Formula & Symmetry & Functional & Wavenumber of the lowest-lying optical phonon at the Brillouin zone centre (negative if imaginary) [cm-1] \\
\hline
tetragonal Nb$_{5}$S$_{2}$ & I4/mmm & MACE-MPA-0 (machine-learned potential) & 45.60 \\
cubic Ta$_{2}$Co$_{6}$B & Fm$\bar{3}$m & DFT-PBEsol & 93.30 \\
monoclinic Rb$_{4}$Au$_{2}$O & C2/m & DFT-PBEsol & 40.71 \\
monoclinic Ca$_{3}$Pt$_{4}$Si$_{2}$ & C2/m & DFT-PBEsol & 52.26 \\
trigonal Ti$_{2}$AgAl$_{3}$ & P3m1 & EAM (force field) & 36.14 \\
tetragonal NiAgAl$_{2}$ & P4/mmm & MACE-MPA-0 (machine-learned potential) & 69.40 \\
Cu2SiSe3 & Cmc21 & MACE-MPA-0 (machine-learned potential) & 47.47 \\
tetragonal Fe$_{8}$Pt & I4/mmm & MEAM (force field) & 132.0 \\
tetragonal NaAg$_{2}$Cl$_{3}$ & I4/mmm & PET-OMAD-S+D3(BJ) (machine-learned potential) & 27.19 \\
Fe2PtNi & R-3m & MACE-MPA-0 (machine-learned potential) & 64.11 \\
cubic ZrPtZn$_{2}$ & F$\bar{4}$3m & DFT-PBEsol & 110.3 \\
tetragonal WRu$_{3}$ & I4/mmm & MACE-MPA-0 (machine-learned potential) & 94.91 \\